Computed values

## BaV₃S₆Cl₂ (space group P321, #150)
r²SCAN+rVV10 results
modulus of rigidity (G): 15 GPa
E: 39 GPa

## K₂MnBr₆ (space group I4/m, #87)
r2SCAN results
heat of formation: -1.35 eV per atom

## Ni5O6 (space group P4/mmm)
r2SCAN results
mass per unit volume: 6.29 g/cc
signed distance to the hull of all other phases (positive above): 144 meV atom⁻¹
cohesive energy (E_coh): 4.66 eV per atom
density of states at the Fermi level: 0.46 per eV per atom

## Ca₂Zr₃O₈ (space group Pm, #6)
an optimally tuned hybrid (PBE-based) results
tuned percentage of short-range HF exchange: 25.6 %
spread of the Wannier function used for tuning: 1.11 Å²

## KCu₅S₄ (space group Amm2, #38), no spin
r2SCAN results
volume per atom: 17.9 Å3/atom

## LiMo₂S₄F (space group P3m1, #156)
r²SCAN+rVV10 results
heat of formation: -1.49 eV per atom

## NaB₂F₇ (space group C2/c, #15)
r2SCAN results
calculated electronic band gap: 9.16 eV

## Hf₄Os₇Ge₆ (space group Im3̄m, #229)
PBE results
volume per atom: 16.1 Å3/atom